DFT results

With rev-vdW-DF2, we obtain for solid Ga3(CH4N)3H6 (CH4N has SMILES C[NH-]) (molecular crystal, space group Pna21, 4 formula units per primitive cell) a mean Ga–N bond distance of 2.003 angstrom, an intermolecular d_min(H···H) of 1.86 angstrom, a shortest intermolecular N···H distance of 2.78 angstrom, a shortest intermolecular C···H distance of 3.11 angstrom and an intermolecular d_min(Ga···Ga) of 4.33 angstrom.
With rev-vdW-DF2, we obtain for solid Ga(iPr-amd)3 (molecular crystal, space group R3, 1 formula unit per primitive cell, hypothetical packing copied from the In analogue, an ordered model of a disordered crystal) a mean Ga–N bond distance of 2.102 angstrom, a shortest intermolecular C···H distance of 2.85 angstrom, an intermolecular d_min(C···C) of 3.42 angstrom and an intermolecular d_min(H···H) of 2.34 angstrom.